PBE+D3(BJ) run on BrIn2P, sheet, +2.4% biaxial strain in its plane finished: strain energy = 7.052 meV atom⁻¹, mean in-plane stress (σxx + σyy)/2 (negative in compression) = 1.706 N/m
hybrid DFT (HSE06) run on ZnSiN2 (P3m1), +1% uniaxial strain along [0001] finished: calculated min. direct gap = 1.812 eV